[at 2090 nm, r2SCAN carried to HSE06's gap by Miller's rule] SnP2Se3S3 in R3, rhombohedral, wavelength: 2090: maximum phase-matched effective nonlinear coefficient at 2090 nm = 51.09 pm/V, NLO FOM d²/n³ (phase-matched, 2090 nm) = 119.30 pm²/V², Kurtz–Perry effective NLO coefficient dKP at a fundamental wavelength of 2090 nm = 40.93 pm/V, largest second-harmonic d coefficient for all-parallel polarisations at a fundamental wavelength of 2090 nm = 57.80 pm/V
[at 2090 nm, r2SCAN carried to HSE06's gap by Miller's rule] GaSbSeS2 in Cmc21, orthorhombic, wavelength: 2090: maximum phase-matched effective nonlinear coefficient at 2090 nm = 23.90 pm/V, NLO FOM d²/n³ (phase-matched, 2090 nm) = 27.38 pm²/V², Kurtz–Perry effective NLO coefficient dKP at a fundamental wavelength of 2090 nm = 29.62 pm/V, largest second-harmonic d coefficient for all-parallel polarisations at a fundamental wavelength of 2090 nm = 42.69 pm/V